Computed values

| Compound | Space group | Case | Theory | Remark | Smallest-magnitude principal value of the ¹¹B hyperfine tensor [MHz] | ¹¹B principal hyperfine component A$_2$ (intermediate in magnitude) [MHz] | Largest-magnitude principal value of the ¹¹B hyperfine tensor [MHz] | Core-polarization contribution to the ¹¹B isotropic hyperfine coupling constant [MHz] |
|---|---|---|---|---|---|---|---|---|
| h-BN | P63/mmc | B on N's site next to B on N's site, at the measured lattice, charge +1, spin 1/2, about Cs symmetry, nucleus: B with 1 N at 1.33 Å and 2 B at 1.56 to 1.57 Å, 1.56 Å from the atom with the most spin | HSE06 | in a test radical the isotropic part was over 25% off the all-electron value | 3.71 | -13.1 | -16.3 | -8.45 |